formula; case; theory; ⁷⁵As NQCC [MHz]; local spin population from Voronoi analysis [electrons]
ZB GaAs; Ta dopant on a Ga site, charge 0, spin 1, about Td symmetry, nucleus: As with 4 Ga at 2.45 to 2.46 Å, 6.2 Å from the atom with the most spin, mean of 12 alike; r2SCAN on HSE06 geometries; -1.84; 0.004